Computed values

DFT-r2SCAN gives an O atom (bonded to 2 In, 1 Ga and 1 Zn at 1.99 to 2.34 Å) in amorphous InGaZnO<sub>4</sub> quenched at 3 K/ps (non-defective cell, melt-quench realization 4) (remark: such values missed their lab check; a learned potential made the glass) a C_Q (e²qQ/h) of ¹⁷O of 4.99 MHz and an asymmetry η<sub>Q</sub> of the quadrupole coupling tensor of 0.78.
DD-PBE0 on HSE06 geometries gives Au on Hf's site in monoclinic HfO2 in P21/c (charge -2, spin 1/2, about C1 symmetry, nucleus: Hf with 7 O at 2.05 to 2.29 Å, 3.04 Å from the atom with the most spin) a site spin magnetisation (Voronoi-cell integration) of -0.001 electrons.
rev-vdW-DF2 predicts that the band of the torsion of OH bonded to Si (the lower in wavenumber of 2 such; one mode per cell) at the reacting site after the step O-H* + SiMe3(NMe2) → O-SiMe2(NMe2)* + CH4 on amorphous SiO<sub>2</sub> with 4.1 OH/nm² (in-plane cell area of 1.5 nm²) (remark: such values missed their lab check in r2SCAN+rVV10; one small patch, and a learned potential made the glass; the product may have lower forms) has a harmonic vibrational wavenumber ν̃ of 789 cm^-1.
rev-vdW-DF2 predicts that an adlayer of Me-amd on Ru(10-15) (1.35 nm² cell, Me-amd: N,N'-dimethylacetamidinate) has a WF at 3.0 per nm² of 2.77 eV, an average Bader charge per adsorbate at a coverage of 3.0 nm⁻² of -0.44 e, a WF at 3.7 per nm² of 2.62 eV and an average Bader charge per adsorbate at a coverage of 3.7 nm⁻² of -0.46 e.
DFT-r2SCAN predicts that Si in Fd-3m (in tension along [221], other stresses relaxed) has a minimum eigenvalue of the acoustic tensor at 20% tensile strain of 5.7 GPa.
r2SCAN+rVV10 gives the reaction O-H* + AlMe2(OiPr) → O-AlMe2* + iPrOH (first ligand exchange) on hydroxylated α-Al2O3(0001), with 15.3 bridging OH per nm² (in-plane supercell area of 1.37 nm²) (remark: charges from the smooth valence density) a net charge on the reacting Al atom from Bader analysis of the transition state of 2.38 e.